First-principles data

compound, symmetry, case, method, "rise of the phonon-limited resistivity with temperature at 300 K in r2SCAN, with any correction for spin-orbit coupling [% per K]"
Lu3S4, Cmmm, spin-orbit: if heavy, "Ziman's formula (on r²SCAN's electron-phonon coupling, with PBEsol's spin-orbit correction)", 0.366